DFT results

r²SCAN predicts that Y6IrO12 (yttrium iridium oxide) [R-3] has a volume of 13 Å³ per atom. HSE06 predicts that Be4Si4SbAs7 [P1] has a volume of 19 Å³ per atom. PBEsol gives a (211) slab of VW intermetallic [Fd-3m] a work function of 4.2 eV. r2SCAN+U gives Y7TiGeW7O32 [P1] a computed band gap of 1.8 eV. r²SCAN predicts that a (10-10) slab of Ti3V2Si3 (titanium vanadium silicide) [P6_3/mcm] has a surface energy of 2.5 J/m². r2SCAN+rVV10 gives YAlTe3 (yttrium aluminum telluride) [Cmc2_1] a bulk modulus of 26 GPa. HSE06 gives ZrSc2Y2GdO12 [Cm] a computed least direct gap of 5.26 eV. r²SCAN predicts that CaLuSi2 [Pmmn] has an energy of formation of -0.7 eV per atom. r2SCAN, over all directions predicts that NaLi5MgTe4 (sodium lithium magnesium telluride) [Pmmn] has a mean electron mass of 0.40 electron masses. r2SCAN+rVV10 gives SnK2RbBS5 [Cm] a density of 2.61 g/cm³, an energy above competing phases of 47 meV/atom and a cohesive energy of 3.81 eV/atom. r²SCAN gives the (0001) surface of Re2PtC [P63/mmc] a surface energy of 2.0 J/m². HSE06 gives ordered Hg0.25Cd0.75Te [I-42m] a computed band gap of 1.1 eV. As measured, Hg0.25Cd0.75Te (alloy, F-43m) has an optical gap of 1.15 eV (film, electrodeposited as x = 0.72, annealed at 300 C with Hg loss, optical absorption). r2SCAN+rVV10 predicts that PtNiLa3KTe3 [P-3m1] has a volume of 31 Å³ per atom. r2SCAN+rVV10 gives IrHgIn2 [P42/mnm] a bulk modulus of 106 GPa. optB86b-vdW gives KNbTe2 (potassium niobium telluride) [P6_3/mmc] an energy of formation of -0.7 eV per atom. r2SCAN+U gives Bi2Mg7O10 (bismuth magnesium oxide) [P2_1] a density of 5.75 g/cm³ and an energy above competing phases of 41 meV/atom.